InAl2Sb3 (space group I-4m2) by DFT-LDA → D_calc 4.873 g/cm3, average nearest-neighbor distance 2.681 angstrom, lattice constant a 4.415 angstrom, lattice parameter c 18.67 angstrom, Sb-site bond length averaged over the 4 nearest neighbours 2.702 angstrom